Compound	Space group	Case	experiment	Theory	Calculated band gap [eV]
Mg2Ga	#129	-	-	HSE12s	0.0
dimagnesium silicate (Mg2SiO4)	#164	biaxial ε_∥ = +3%, (0001) plane	unstrained Mg2SiO4 (forsterite, Pnma): band gap 8.7 eV (300 K, normal-incidence specular reflectance)	TASK	7.2
GaAlN2	#166	at 4 GPa	-	DD-RSH-CAM	4.5
chalcopyrite zinc tin diarsenide	-	-	band gap 0.7 eV	r2SCAN+D3(BJ)	0.3
TaTiSi4	#22	-	-	r2SCAN	0.0
Sn3Si2Ge	Imm2	-0.5% biaxial strain in the (001) plane	-	HSE06	0.7
FePtNi2	#22	-	-	HSE06	0.0
GaAlAsSb	#156	biaxial ε_∥ = -2.4%, (0001) plane	-	HSE06	0.9
InGeS3	#12	biaxial ε_∥ = -2%, (001) plane	-	TASK	1.8
SrLaPt2Ga2	#164	-	-	r2SCAN	0.0
NbWTa2Si4	Pmm2	-	-	HSE06	0.0
AgInC4N4	#215	at 6 GPa	-	LDA	4.0
NbZnCu4	F-43m	-	-	HSE06	0.0
SrPdZnGa	#160	-	-	HSE06	0.0
RbAgSe	#129	-	-	r2SCAN	0.9
CdI2-type silicon(IV) sulfide	#164	-	-	HSE06	2.2